Simulation summary

At the HSE06 level, a (11-20)-oriented surface of hexagonal Co1 Ir3 (space group P-6m2, No. 187) (4.0 Å film) (remark: doubtful: it includes the strain energy of another functional's geometry) shows a γ_surf of 2.73 J m⁻².
At the HSE06 level, tetragonal Al1 Ga1 Se4 Sr1 (space group P4/nbm, No. 125) shows an average volume per atom of 27.2 Å3/atom.
At the HSE06 level, a neutral tungsten vacancy (VW) (next to 4 Se and 2 Te) in monoclinic Se7 Ta2 Te1 W2 (space group Pm, No. 6) (24-atom cell) shows an average DOS within approximately ±0.4 eV of the Fermi level of 0.261 states/eV per atom.
According to HSE06, a (001)-oriented surface of barite-type SrSO4 (3.4 Å film) has a γ_surf of 0.42 J m⁻².
At the r2SCAN level, a neutral aluminum antisite on the hafnium site (AlHf) in rhombohedral Al3 Hf2 Ru1 (space group R-3m, No. 166) (24-atom cell) shows an average displacement of first-nearest-neighbor atoms away from the defect site of -0.003 Å and a maximum displacement of a host atom from its unrelaxed position of 0.108 Å.
At the SevenNet-0 (machine-learned potential) level, a neutral zinc antisite on the ruthenium site (ZnRu) in cubic Al1 Pt1 Ru1 Zn1 (space group F-43m, No. 216) (32-atom cell, from the pure elements) shows an E_form of 0.05 eV.
At the PBEsol+DMFT level, a boron atom occupying a carbon lattice site (B_{C}) (next to 6 V) in trigonal C1 Si1 Ta1 V1 (space group P-3m1, No. 164) (1 in 8) shows a largest persistent d-electron local moment in the paramagnet of 0.108 μB and a maximum short-time (τ = 0) d-shell moment of 1.767 μB.
At the r2SCAN level, a neutral zirconium antisite on the vanadium site (Zr_{V}) in monoclinic Se4 V1 Zr1 (space group P21, No. 4) (24-atom cell) shows an average DOS within approximately ±0.4 eV of the Fermi level of 0.283 states/eV per atom, a degree of spin polarisation around EF of 55.12 %, a net spin magnetisation per cell of 3.258 μB and a largest local magnetic moment (spin contribution) of 1.523 μB.
According to SevenNet-0 (machine-learned potential), Nb4Pt (space group C2/m) has a GH of 21.73 GPa, an E_VRH of 62.57 GPa, a Hill-averaged Poisson ratio of 0.440, a longitudinal acoustic velocity (polycrystalline average) of 4.340 km/s, a speed of sound (shear waves, polycrystal) of 1.424 km/s and an elastic-constant Debye temperature TD of 185.6 K.
According to HSE12, a neutral tin vacancy (VSn) (site 2 of 4) in monoclinic Ge1 Se2 Sn1 (space group Cm, No. 8) (48-atom cell) has a calculated ε(lowest unoccupied) − ε(highest occupied) of 0.000 eV.
According to r2SCAN, Ba4LaSn3O12 (space group Im-3m) has an average DOS within approximately ±0.4 eV of the Fermi level of 0.637 states/eV per atom.
At the r2SCAN level, a neutral gold antisite on the scandium site (AuSc) in tetragonal Au1 Ni2 Sc1 (space group P4/mmm, No. 123) (32-atom cell) shows an average DOS within approximately ±0.4 eV of the Fermi level of 0.325 states/eV per atom.
At the AM05 level, a (100)-oriented surface of tetragonal Mn1 Nb1 O4 (space group I-4m2, No. 119) (5.8 Å film) shows a work function Φ of 5.55 eV.
At the r2SCAN level, tetragonal Ni6 Pd1 (space group I4/mmm, No. 139) shows an a-axis lattice constant of 2.540 Å and a unit-cell edge length c of 24.38 Å.
At the TM level, rhombohedral Co2 La2 Si1 (space group R-3m, No. 166) shows an average DOS within approximately ±0.4 eV of the Fermi level of 1.077 states/eV per atom.
According to LDA, a film, in (001) orientation, of Sb1 Y2 (about 8 Å thick) has an average DOS within approximately ±0.2 eV of the Fermi level of 0.861 states/eV per atom.